First-principles data

r²SCAN predicts that the ScCr2Te4(110) surface [No. 12] (11.3 Å thick film) has a work function of 4.86 eV.
rev-vdW-DF2 gives the Hf3Si2(101) surface [No. 127] (8.0 Å thick film) a work function of 3.98 eV.
r²SCAN predicts that the Ag3Sn(100) surface [No. 44] (7.8 Å thick film) has a work function of 4.08 eV.
r²SCAN predicts that the GdScGe(100) surface [No. 139] (8.4 Å thick film) has a work function of 3.44 eV.
HSE06 gives Cl substituting for Se (next to 1 Nb and 2 Ti) in a sheet of Nb2TiSe6 (1 in 18) a work function of 5.19 eV.
r²SCAN gives the ScRhPtZn(110) surface [No. 216] (6.6 Å thick film) a work function of 4.20 eV.
sX-LDA predicts that the Cd2SeTe(100) surface [No. 129] (6.2 Å thick film) (remark: doubtful: this k-mesh is coarse for a metal) has a work function of 5.04 eV.
PBEsol predicts that the Cu5Al(10-10) surface [No. 189] (3.8 Å thick film) has a work function of 4.37 eV.
r²SCAN gives the ScNiSn(10-10) surface [No. 189] (6.2 Å thick film) a work function of 3.73 eV.
PBEsol gives the Co3PdNi3(100) surface [No. 107] (6.3 Å thick film) a work function of 4.68 eV.
rVV10 predicts that an ultrathin sheet of PtSnV2Se8 [No. 12] (thickness 1 layer) has a work function of 5.52 eV.
HSE06 gives the CoGa2Al6(10-10) surface [No. 189] (11.8 Å thick film) a work function of 4.26 eV.